(CH₃)₂NNH₂* → CH₃N(CH₂)NH₂* + H* step on the (111) facet of Ir precovered with 1.9 hfac per nm², 1.61 nm² cell, hfac: hexafluoroacetylacetonate by harmonic transition-state theory on rev-vdW-DF2 (remark: this method missed its lab check on clean surfaces' barriers; may be too fast, as any rise to the separated fragments isn't counted) -> 200 °C forward rate constant, log10(k/s⁻¹) 5.5, 300 °C forward rate constant, log10(k/s⁻¹) 6.8, 400 °C forward rate constant, log10(k/s⁻¹) 7.7